OH-terminated amorphous SiO2 (4.1 OH nm⁻²), reaction [C2H3O2]* + Hf(OiPr)4 → OiPr* + [C2H3O2]Hf(OiPr)3 (Hf(OiPr)4 = tetraisopropoxohafnium) at a full inhibitor layer of acetic acid (bound by AcOH + OH* → C2H3O2* + H2O; 3.4 per nm²), A = 1.45 nm² per cell
functional: r2SCAN+rVV10
remark: not checked against measurements; an unconfirmed saddle; one patch of a glass that a learned potential made; the slab has a lower form
TS energy relative to separated reactants: -0.89 eV
activation energy from the adsorbed state: 0.77 eV